Q: What does DFT-r2SCAN give for hexagonal CrSi₂ (space group P6₂22, No. 180) (C40, tension ∥ [2-1-10], all other σij = 0)?
A: The elastic modulus E in the small-strain limit is 419 GPa.

Q: What does DFT-r2SCAN give for tetragonal RuO₂ (space group P4₂/mnm, No. 136) (rutile-type structure, uniaxial tension along [110], other stresses relaxed)?
A: The elastic modulus E in the small-strain limit is 466 GPa.

Task: estimate the DFT-r2SCAN result for cubic Ru (space group Fm-3m, No. 225) (under [110] uniaxial tensile stress).
Answer: elastic modulus E in the small-strain limit 509 GPa